Simulation summary

Calculations on Hf2Sn [I4/mcm] with LDA yield a volume of 21.1 Å³/atom.

Calculations on H3OI [R3m, No. 160] with rVV10 (remark: doubtful: it relaxed to a cell whose proportions differ from the given one's by over 8%) yield an energy of formation of -0.75 eV/atom.

Calculations on Ga5As4Bi [Imm2, No. 44] with r²SCAN yield a density of 5.838 g/cm³, a mean distance to the nearest neighbour of 2.480 Å, a lattice constant a of 4.102 Å, a lattice constant b of 20.52 Å, a lattice constant c of 5.793 Å and a mean distance from the Bi site to its 4 nearest neighbours of 2.677 Å.

Calculations on chalcopyrite CuGaTe2 [I-42d] (-3% uniaxial strain along [110]) with PBEsol+D3(BJ) yield a calculated band gap of 0.43 eV. In the lab, unstrained CuGaTe2 (chalcopyrite, I-42d) shows a band gap of 1.24 eV.

With r²SCAN, we obtain for Cs2TaOI4Br [I4mm] an energy of formation of -1.66 eV/atom.

Calculations on Na3WO3F3 [R3] with GGA-PBEsol yield a volume of 13.4 Å³/atom.

Calculations on Ga2O [P63mc] with HSE06 yield an energy of formation of -0.76 eV/atom. Experiment gives Ga2O (phase not stated) a formation enthalpy of -85 kcal/mol (298 K).

Calculations on Cu2NiI4 [I-42m, No. 121] with TASK yield a net moment of 0.00 μB/atom.

Calculations on MgZrGa2 [P4/mmm] with r²SCAN yield a lattice constant a of 4.222 Å, a lattice constant c of 4.000 Å, a density of 5.939 g/cm³ and a mean distance to the nearest neighbour of 2.908 Å.

Calculations on AlAgSeS [P3m1] with SevenNet-0 (machine-learned potential) (remark: without LO-TO splitting) yield a top optical phonon of 404 cm-1.

With GGA-PBEsol, we obtain for Ga2SeTe2 [Cc, No. 9] (-1.5% biaxial strain in the (010) plane) (remark: doubtful) a mean electronic relative permittivity of 10.19 and a long-wavelength refractive index (mean over directions) of 3.193.

Calculations on InGa2N2As [P3m1, No. 156] (at 10 GPa) with r²SCAN yield a volume of 15.1 Å³/atom.

Calculations on In2GaAlP3Bi [Cm, No. 8] with LDA (remark: without LO-TO splitting) yield a top optical phonon of 385 cm-1.

With LDA, we obtain for orthorhombic vanadium pentoxide [Pmmn, No. 59] (-1.5% biaxial strain in the (100) plane) (remark: doubtful: it relaxed to a cell whose proportions differ from the given one's by over 8%) an energy relative to the unstrained cell of 3.050 meV/atom and a mean in-plane stress, positive in tension of -2.854 GPa.

Calculations on RbScSe2 [R-3m, No. 166] with WC yield a mean electron mass of 0.61 m_e.

Calculations on Cs2SrCl4 [I4/mmm, No. 139] (on the lattice of Cs2CaCl4) with GGA-PBEsol (remark: without LO-TO splitting) yield a top optical phonon of 336 cm-1.